compound & symmetry & case & functional & remark & formation energy [eV] \\
\hline
hexagonal Cu15Ni & P-6m2 & neutral Cu-site vacancy (VCu) (site 2 of 5), 48-atom cell, Cu-rich & HSE06 hybrid DFT & doubtful: it includes the strain energy of another functional's geometry & 0.99 \\
hexagonal Rh6BaGe4 & P-6m2 & neutral Rh-site vacancy (VRh) (12-fold site), 33-atom cell, from the pure elements & HSE06 hybrid DFT & doubtful: it includes the strain energy of another functional's geometry & 1.31 \\
trigonal Sn8InCu4Au3 & P3m1 & neutral Sn-site vacancy (VSn) (site 4 of 8), 48-atom cell, from the pure elements & HSE06 hybrid DFT & doubtful: it includes the strain energy of another functional's geometry & 1.32 \\
tetragonal Al4Pt3MnY2 & P-4m2 & neutral Al-site vacancy (VAl) (site 2 of 3), 30-atom cell, from the pure elements & r2SCAN meta-GGA & - & 2.39 \\
trigonal Ga5PdSc3 & P31m & neutral interstitial Ga (Ga_i), 27-atom cell, from the pure elements & HSE06 hybrid DFT & doubtful: it includes the strain energy of another functional's geometry & 3.57 \\
ScAu4 & C2/m & neutral Sc vacancy, 30-atom cell, Sc-rich & DFT (PBEsol) & - & 3.92 \\
tetragonal Mo2YSi2C & P4/mmm & neutral interstitial Y (Y_i), 48-atom cell, from the pure elements & SevenNet-0 (machine-learned potential) & - & 2.78 \\
tetragonal Ir2Nb2Ca & I4/mmm & neutral Ir-site vacancy (VIr), 25-atom cell, from the pure elements & PET-MAD-S 1.6 (machine-learned potential) & - & 3.85 \\
triclinic ZnCd2Te3 & P1 & neutral Cu in an interstitial position (Cu_i), 36-atom cell, from the pure elements & DFT-LDA & doubtful: it includes the strain energy of another functional's geometry & 2.15 \\
MgCr2O4 & Cmcm & neutral O vacancy (next to 3 Cr and 2 Mg), 42-atom cell, from the pure elements & HSE06 hybrid DFT & not the ground state & 5.44 \\
Ga8TeSe6S & P3m1 & neutral Se vacancy (site 5 of 6), 48-atom cell, from the pure elements & rVV10 & - & 2.64 \\
monoclinic Zn2MgS2Se & Cm & neutral Mg-site vacancy (VMg), 36-atom cell, from the pure elements & HSE06 hybrid DFT & doubtful: it includes the strain energy of another functional's geometry & 6.28 \\
orthorhombic BiAuOS & Cmme & neutral Bi-on-S antisite defect (BiS), 32-atom cell, from the pure elements & DFT (PBEsol) & doubtful: the cell's symmetry or starting geometry may have kept it from a lower structure & 2.24 \\
MgPtAl5 & P4/mmm & neutral Al-on-Mg antisite, 28-atom cell, from the pure elements & OFR2 & doubtful: it includes the strain energy of another functional's geometry & 0.37 \\
monoclinic ordered Pb2CdSe1.5Te1.5 & Cm & neutral Pb-site vacancy (VPb) (site 2 of 4), 36-atom cell, from the pure elements & DFT (PBEsol) & - & 1.49 \\
MoIr6Rh & P-6m2 & neutral Ir vacancy (site 1 of 2), 24-atom cell, from the pure elements & DFT (PBEsol) & - & 1.93 \\
trigonal InZr3CN & P-3m1 & neutral Zr-on-In antisite defect (ZrIn), 36-atom cell, from the pure elements & BEEF-vdW & doubtful: it includes the strain energy of another functional's geometry & 1.07 \\
Ga4Al2P3Sb3 & Pm & neutral Al-on-Ga antisite (next to 3 P and 1 Sb), 24-atom cell, from the pure elements & DFT (PBEsol) & - & -0.26 \\
RhZnSb & F-43m & neutral Zn vacancy, 24-atom cell, from the pure elements & optB88-vdW & doubtful: it includes the strain energy of another functional's geometry & 0.81 \\
trigonal Pt2TiS2Se4 & P-3m1 & neutral Pt-on-Ti antisite defect (PtTi), 36-atom cell, from the pure elements & rVV10 & - & 3.31 \\
tetragonal CuIrCa2N & P4/mmm & neutral Ca-site vacancy (VCa), 30-atom cell, from the pure elements & r2SCAN meta-GGA & - & 2.71 \\
orthorhombic Ni2TaTiSi2 & Amm2 & neutral Si-site vacancy (VSi) (14-fold site), 24-atom cell, from the pure elements & DFT (PBEsol) & - & 2.24 \\
monoclinic Ga7P2As2Sb3 & Cm & neutral Sb-site vacancy (VSb) (site 1 of 3), 42-atom cell, from the pure elements & DFT-LDA & doubtful: it includes the strain energy of another functional's geometry & 2.30 \\
monoclinic VZrO4F & C2/m & neutral Zr-on-vanadium antisite defect (Zr_V), 28-atom cell, from the pure elements & DFT (PBEsol) & - & 0.94 \\
hexagonal AuNb4SiC2 & P-6m2 & neutral Si-on-C antisite defect (SiC), 32-atom cell, from the pure elements & r2SCAN meta-GGA & - & 3.08 \\
tetragonal ZnSr2Ba & P4mm & neutral Zn-site vacancy (VZn), 32-atom cell, from the pure elements & r2SCAN meta-GGA & - & 0.63 \\
monoclinic Sn2SrCs2Se4 & C2/m & neutral Se-site vacancy (VSe) (7-fold site), 27-atom cell, from the pure elements & r2SCAN meta-GGA & - & 2.84 \\
Ni2CuSb & Fm-3m & neutral Cu vacancy, 32-atom cell, from the pure elements & DFT-LDA & doubtful: it includes the strain energy of another functional's geometry & 0.42 \\
orthorhombic ordered ZnSe0.4Te0.6 & Imm2 & neutral Li in an interstitial position (Li_i), 30-atom cell, from the pure elements & r2SCAN+SOC & doubtful: it includes the strain energy of another functional's geometry & 0.66 \\
Ba8Rh3Ag & R-3m & neutral Rh vacancy, 24-atom cell, from the pure elements & HSE06 hybrid DFT & doubtful: it includes the strain energy of another functional's geometry & 0.45 \\
monoclinic PdLa2Ge2 & C2/m & neutral H in an interstitial position (H_i), 30-atom cell, from the pure elements & r2SCAN meta-GGA & - & -0.74 \\
theta-Al2O3 & C2/m & neutral O-site vacancy (VO) (site 1 of 3), 30-atom cell, O-rich & r2SCAN meta-GGA & doubtful & 6.89 \\